{"compound": "monoclinic Bi2FeTe5Zn", "space_group": "#13", "method": "r²SCAN+rVV10", "largest atom-resolved magnetic moment [Bohr magnetons]": 3.28, "saturation magnetisation μ_0M_s [T]": 0.00, "energy of the lowest non-ferromagnetic order relative to the ferromagnetic state [meV per magnetic atom]": -161}
{"compound": "triclinic Cu3O4Ru", "space_group": "#2", "method": "DFT (r2SCAN)", "remark": "the magnetic order is undecided", "largest atom-resolved magnetic moment [Bohr magnetons]": 1.04, "saturation magnetisation μ_0M_s [T]": 0.00, "magnitude of the spin polarisation P at the Fermi energy [%]": 0.00, "energy of the lowest non-ferromagnetic order relative to the ferromagnetic state [meV per magnetic atom]": -3}
{"compound": "HoCoFeCl7", "space_group": "C2", "method": "r²SCAN+U+rVV10", "remark": "4f moments left out; the magnetic order is undecided", "largest atom-resolved magnetic moment [Bohr magnetons]": 3.60, "saturation magnetisation μ_0M_s [T]": 0.00, "energy of the lowest non-ferromagnetic order relative to the ferromagnetic state [meV per magnetic atom]": 0.0}
{"compound": "orthorhombic GeMnO4Pb", "space_group": "#62", "method": "r²SCAN+U+rVV10", "largest atom-resolved magnetic moment [Bohr magnetons]": 4.28, "saturation magnetisation μ_0M_s [T]": 0.00, "energy of the lowest non-ferromagnetic order relative to the ferromagnetic state [meV per magnetic atom]": -1}